First-principles data

crystal & case & method & remark & initial-state O 1s core-level binding energy shift relative to the O average in the defect-free film [eV] & O 1s binding energy shift in the initial-state approximation, relative to the same atom without the defect [eV] \\
\hline
InGaZnO₄ with an amorphous structure & O atom (bonded to 1 In, 2 Ga and 1 Zn; to 2 Ga and 1 Zn without the defect; 3.69 Å from the defect) at interstitial H (charge -1; as H on metal; nearest metals In at 1.7 Å, Ga at 1.9 Å, Ga at 2.9 Å, In at 3.4 Å and In at 3.5 Å) & r²SCAN & not checked against measurements; a learned potential made the glass; usually not the lowest form at this charge; without the cell's charged background, about 0.2 eV higher per unit of positive charge; with the core hole its sign may differ & 0.01 & -0.59 \\